At the r2SCAN+rVV10//rev-vdW-DF2 level, the reaction Ru(C2H5)Cp(CO)2(g) + CH3OH(g) → Ru(s) + 7/2 C2H4(g) + 3 CO(g) (remark: this method missed its lab check, putting depositions too far uphill) shows a reaction energy (electronic) of 4.55 eV, a reaction Gibbs energy at 200 °C with all gaseous species at partial pressures of 1 bar of 0.85 eV, a reaction Gibbs energy at 300 °C with all gaseous species at partial pressures of 1 bar of 0.16 eV and a reaction Gibbs energy at 400 °C with all gaseous species at partial pressures of 1 bar of -0.52 eV.

According to r2SCAN+rVV10, NH3 on an otherwise clean Cu(100) surface (coverage 0.99 × 10¹⁴ cm⁻², molecular state) has a deformation energy of the surface of 0.06 eV, an energy cost of distorting the adsorbate from its free geometry to its adsorbed geometry of 0.00 eV, an adsorbate-surface interaction energy E_int at the adsorbed geometry of -0.95 eV, a change in nonlocal dispersion energy on adsorption of -0.15 eV, a ΔZPVE upon adsorption of 0.09 eV and a highest harmonic wavenumber of the adsorbate of 3547 cm-1.